Simulation summary

- orthorhombic NbW₂Mo₃ in Cmm2, no. 35, (010) plane strained biaxially by +1.5%: PBE density of states within about 0.2 eV of the Fermi level 0.520 states/eV per atom, energy relative to the unstrained cell 9.371 meV/atom, mean in-plane stress, positive in tension 6.122 GPa
- monoclinic Mg₃Zn₂Cd₃Se₈ in Pm, no. 6, with the lattice vectors of Mg₃Zn₂Cd₃S₈: PBE calculated smallest direct gap 1.010 eV
- rhombohedral Li₈IrO₆ in R-3, no. 148, 2.5 GPa: PBEsol density of states within about 0.4 eV of the Fermi level 0.336 states/eV per atom, spin polarisation near the Fermi level -40.04 %, largest spin moment on one atom 0.599 μB
- monoclinic CaCrCl₅ in C2/c, no. 15: PBE largest spin moment on one atom 2.831 μB
- tetragonal PbCuS₂ in P4/mmm, no. 123: PBEsol volume 19.7 Å³ per atom
- hexagonal tin(IV) oxide in P6₂22, no. 180: PBE+D3(BJ) formation energy -1.13 eV per atom; vs lab value: SnO2 (tetragonal, P42/mnm): formation enthalpy -580.7 kJ/mol (298 K)
- orthorhombic ordered Ta₀.₂₅Nb₀.₇₅Sb in Pmm2, no. 25: PBE formation energy -0.12 eV per atom
- rhombohedral ordered Sn₀.₂Si₀.₈C in R3m, no. 160, (11-20) plane strained biaxially by +2.4%: PBEsol lattice constant a 3.225 Å, lattice constant c 40.15 Å, density 4.076 g/cm³, mean distance to the nearest neighbour 1.934 Å, shortest distance from Si to its first shell of neighbours 1.882 Å, longest distance from Si to its first shell of neighbours 1.975 Å
- hexagonal MoHf₂C₃ in P6₃mc, no. 186: r²SCAN calculated band gap 0.00 eV
- trigonal HfTi₂W₃N₆ in P3m1, no. 156: rev-vdW-DF2 density of states within about 0.4 eV of the Fermi level 0.379 states/eV per atom
- Pb2SnHfO6 in R3m: PBEsol energy relative to the P4/mmm structure -35.49 meV/atom, hole mass (harmonic mean over directions) 0.890 m_e
- rhombohedral GdGa₃O₆ in R3, no. 146: PBE largest spin moment on one atom 6.763 μB